DFT results

YInGa4Al2N8 (Pm, no. 6), -2.4% strain applied along the [100] axis | GLLB-SC | calculated minimum vertical band gap: 2.762 eV
ordered In0.5Ga0.5Se, two-dimensional crystal | HSE06@PBE | calculated minimum vertical band gap: 2.325 eV